Computed values

clean Al(111), surface Al atom (bonded to H and 9 Al; level with the adsorbate-free surface's top heavy atom) beside the adsorbed product of the step B2H6 → H* + B2H5* (B2H6 dissociates at its B-H bond), coverage = 0.91/nm2 by r2SCAN on r2SCAN+rVV10 geometries (remark: the product may have lower forms) => Bader atomic charge q(Al) in the electronic ground state 0.37 e, net Bader charge of the core-ionized aluminum atom, core-hole charge included -1.01 e
bare, unpassivated (10-10) AlN, surface Al atom (bonded to 3 N, and to O of the adsorbate; level with the adsorbate-free surface's top heavy atom; Al-N 1.79 to 1.87 Å, Al-adsorbate O 2.02 Å; one of 2 alike) beside reacted dicobalt hexacarbonyl tert-butylacetylene (rearranged), coverage = 0.59/nm2 by r2SCAN on r2SCAN+rVV10 geometries (remark: other products may be lower) => Bader atomic charge q(Al) in the electronic ground state 2.41 e, net Bader charge of the core-ionized aluminum atom, core-hole charge included 2.69 e, initial-state ΔBE(Al 2p3/2) range across like atoms (max − min) 0.38 eV
ZnSe, substitutional indium impurity at the zinc site neighboring a substitutional aluminum impurity at the zinc site, charge 0, atom: Al with 4 Se at 2.45 to 2.58 Å and 1 In at 2.76 Å, part of the defect by r2SCAN meta-GGA => ground-state q_Bader(Al) 2.08 e